{"compound": "B-doped β-Ga2O3 (C2/m, 4.17% of Ga sites substituted, 1.6×10²¹ cm⁻³)", "system": "charge-neutral periodic doping, site bonded to 4 oxygen atoms, cell fixed to the undoped r2SCAN lattice, dopant site symmetry m, no spin-orbit interaction", "method": "HSE06 on r2SCAN geometries", "remark": "not checked against measurements", "theoretical E_g (undoped host) [eV]": 4.149}
{"compound": "GaN:Be (P63mc, [Be] = 2.7×10²¹ cm⁻³, 6.25% of Ga sites)", "system": "periodically repeated neutral dopants, lattice constants fixed at the undoped r2SCAN values, no SOC", "method": "LAK on r2SCAN geometries", "remark": "not checked against measurements", "theoretical E_g (undoped host) [eV]": 2.704}
{"compound": "In-substituted Si3Ge (P-4m2, 12.5% of the Ge sublattice, dopant concentration 1.5×10²¹ cm⁻³)", "system": "neutral dopants arranged periodically in an ordered alloy, fixed undoped r2SCAN cell, without spin-orbit interaction", "method": "r2SCAN", "remark": "not checked against measurements", "theoretical E_g (undoped host) [eV]": 0.553}
{"compound": "GaAs (F-43m) with Se replacing 3.7% of the As atoms (8.1×10²⁰ cm⁻³)", "system": "periodically repeated neutral dopants, lattice constants fixed at the undoped r2SCAN values, no SOC", "method": "TASK on r2SCAN geometries", "remark": "not checked against measurements", "theoretical E_g (undoped host) [eV]": 1.543}
{"compound": "4H-SiC (P63mc) with a substitutional Ge concentration of 3.0×10²¹/cm³ (6.25% of C lattice sites)", "system": "neutral dopant in a periodic supercell, hexagonal site with 4 Si neighbors, undoped r2SCAN lattice parameters, 3m site symmetry, without SOC", "method": "r2SCAN", "remark": "not checked against measurements", "theoretical E_g (undoped host) [eV]": 2.605}
{"compound": "4H-SiC (P63mc) with Al on 1.56% of the Si sites (7.6×10²⁰ cm⁻³)", "system": "periodic array of neutral dopants, site beside 4 C (hexagonal), at the undoped r2SCAN lattice, site symmetry 3m, no spin-orbit coupling", "method": "TASK on r2SCAN geometries", "remark": "not checked against measurements", "theoretical E_g (undoped host) [eV]": 2.955}
{"compound": "In-doped Si3Ge (P-4m2, 6.25% of Ge sites substituted, 7.5×10²⁰ cm⁻³)", "system": "neutral dopants arranged periodically in an ordered alloy, fixed undoped r2SCAN cell, without spin-orbit interaction", "method": "r2SCAN", "remark": "not checked against measurements", "theoretical E_g (undoped host) [eV]": 0.553}
{"compound": "Ge (Fd-3m) with Si on 3.12% of the Ge sites (1.4×10²¹ cm⁻³)", "system": "periodic array of neutral dopants, at the undoped r2SCAN lattice, no spin-orbit coupling, conduction band edge taken at L", "method": "TASK on r2SCAN geometries", "remark": "not checked against measurements; the band edge that is followed isn't the host's outermost in this method", "theoretical E_g (undoped host) [eV]": 0.785}
{"compound": "4H-SiC (P63mc) with a substitutional In concentration of 1.0×10²¹/cm³ (2.08% of Si lattice sites)", "system": "neutral dopant in a periodic supercell, hexagonal site with 4 C neighbors, undoped r2SCAN lattice parameters, 3m site symmetry, without SOC", "method": "HSE06 on r2SCAN geometries", "remark": "not checked against measurements", "theoretical E_g (undoped host) [eV]": 3.136}
{"compound": "Nb-substituted 2H-MoTe2 (P63/mmc, 3.12% of Mo replaced, N_Nb = 4.1×10²⁰ cm⁻³)", "system": "neutral dopants periodically arranged in the layered bulk, cell fixed to the undoped r2SCAN+rVV10 one, spin-orbit interaction omitted", "method": "TASK on r2SCAN+rVV10 geometries", "remark": "not checked against measurements", "theoretical E_g (undoped host) [eV]": 1.085}
{"compound": "Si (Fd-3m) with Ga on 1.56% of the Si sites (7.7×10²⁰ cm⁻³)", "system": "periodic array of neutral dopants, at the undoped r2SCAN lattice, no spin-orbit coupling", "method": "r2SCAN", "remark": "not checked against measurements", "theoretical E_g (undoped host) [eV]": 0.779}
{"compound": "InGaZnO4 (R3m) with Se on 2.78% of the O sites (1.4×10²¹ cm⁻³)", "system": "crystal with Ga and Zn in separate layers, periodic array of neutral dopants, site beside 1 Ga and 3 Zn, at the undoped r2SCAN lattice, site symmetry m, no spin-orbit coupling", "method": "TASK on r2SCAN geometries", "remark": "not checked against measurements", "theoretical E_g (undoped host) [eV]": 2.672}